Simulation summary

corundum (Al$_{2}$O$_{3}$), Hf–Hf complex (HfAl–HfAl), charge 0, spin 1, about Ci symmetry, nucleus: Hf with 6 O at 2.05 to 2.17 Å, part of the defect and with the most spin, mean of 2 alike; hybrid DFT (HSE06) (remark: hardly checked against measurements for such a metal; the ground state is unsure; the orbital term is left out, and may be large; the isotropic part lacks core polarization); A$_{iso}$(¹⁷⁷Hf): 15.1 MHz; ¹⁷⁷Hf anisotropic hyperfine parameter b (A∥ = a + 2b): 7.94 MHz